Simulation summary

PBEsol on HSE06 geometries run on SiO2 on 4H-SiC(1-100), C dangling bond (backed by three Si) (charge -1; 0.2 Å into the 4H-SiC from the interface; nearest its centre are C at 0.0 Å, Si at 1.8 Å and Si at 1.8 Å) in a stack (remark: atoms' shifts narrowly missed their lab check; one small model of the interface) finished: defect-induced initial-state C 1s CLS of a single atom at 0.0 Å from the centre of the defect = -1.85 eV, initial-state Si 2p core-electron binding energy shift (ΔCEBE) induced by the defect on one atom lying 1.8 Å from its centre, the lower in value of 2 classes at that radius = -1.02 eV, initial-state ΔBE(Si 2p) due to the defect (avg. of 2 atoms, higher ΔBE of 2 site types 1.8 Å from defect center) = -0.92 eV, defect-induced initial-state O 1s CLS of a single atom at 2.9 Å from the centre of the defect = -0.76 eV, initial-state C 1s core-electron binding energy shift (ΔCEBE) induced by the defect on one atom lying 3.0 Å from its centre, the lower in value of 2 classes at that radius = -0.67 eV, initial-state ΔBE(C 1s) due to the defect (single atom, higher ΔBE of 2 site types 3.0 Å from defect center) = -0.60 eV